DFT results

r2SCAN+U gives MnO6TeZn (P42nm, #102) (element: O) an energy of a vacancy of O in a face of -0.46 eV.
r2SCAN+U gives monoclinic O3W (P21/c, #14) (element: O) an energy of a vacancy of O in a face of 3.92 eV.
r2SCAN meta-GGA gives normal spinel Mg2O4Ti (element: O) an energy of a vacancy of O in a face of 5.13 eV.
r2SCAN+U predicts that Mn4O24P6Sr (R-3, #148) (element: O) has an energy of a vacancy of O in a face of -0.63 eV.